Simulation summary

- clean monoclinic HfO₂(001) surface, Si atom (bonded to 3 H and Si, and to O and Hf of the surface) of intact adsorbed Si2H6, at a coverage of 0.95/nm²: r2SCAN+rVV10 (remark: the surface is metastable, as it has a lower form; at best metastable, as a reacted form is lower; a bond of the surface opens) shortest bond length Si-H 1.55 Å, longest bond length Si-H 1.70 Å, bond length Si-Si 2.33 Å, bond length Si-O (to the surface) 1.70 Å, bond length Si-Hf (to the surface) 2.94 Å, height above the adsorbate-free surface's top heavy atom 0.8 Å
- clean AlN(101̄0) surface, Si atom (in SiH3; bonded to 3 H, and to N of the surface) of the adsorbed product of the step SiH3(NiPr2) → SiH3* + NiPr2*, at a coverage of 1.08/nm²: r2SCAN+rVV10 (remark: the product may have lower forms) shortest bond length Si-H 1.47 Å, longest bond length Si-H 1.61 Å, bond length Si-N (to the surface) 1.72 Å, height above the adsorbate-free surface's top heavy atom 1.7 Å
- zinc-blende ZnS(110), with one H2S for each top Zn, a third of them split into SH and H, Si atom (in SiH3; bonded to 3 H, and to S of the surface) of the adsorbed product of the step S-H* + SiH3(NiPr2) → S-SiH3* + HNiPr2, coverage 0.82 per nm²: r2SCAN+rVV10 (remark: the surface is metastable, as it has a lower form; the product may have lower forms) shortest bond length Si-H 1.48 Å, longest bond length Si-H 1.49 Å, bond length Si-S (to the surface) 2.12 Å, height above the adsorbate-free surface's top heavy atom 1.4 Å